Calculated properties

| crystal | space group | system | method | remark | result |
|---|---|---|---|---|---|
| Pb2Si | Fm-3m, cubic | - | PET-MAD-S 1.6 (machine-learned potential) | - | average volume per atom 29.3 Å3/atom |
| HfSr6O8 | Fm-3m, cubic | Br_O center (6-fold site), dopant: Br, 12.5% | DFT (PBEsol) | - | net spin magnetisation per cell 0.984 μB; largest on-site spin moment 0.018 μB |
| Ca4IrO6 | R-3c | Fe substituting for Ir, 1 in 4 | DFT (PBEsol) | - | net spin magnetisation per cell 5 μB; largest on-site spin moment 1.784 μB |
| Al6RuFe | Pmn2_1, orthorhombic | - | DFT (PBEsol) | - | calculated band gap Eg 0.00 eV |
| InPS3 | Immm, orthorhombic | - | DFT (r2SCAN) | - | heat of formation -0.35 eV per atom |
| (10-10) AuZr3Hf3Sb2 surface | P-62m, hexagonal | film 6.7 angstroms in thickness | DFT (r2SCAN) | - | workfunction 3.99 eV |
| (1 1 0) PdFeZr2 surface | P4/mmm, tetragonal | film 6.8 angstroms in thickness | DFT (PBEsol) | - | workfunction 3.97 eV |
| SnGa3Mg4Sr4 | Pm, monoclinic | - | DFT (LDA) | doubtful: it includes the strain energy of another functional's geometry | heat of formation -0.40 eV per atom |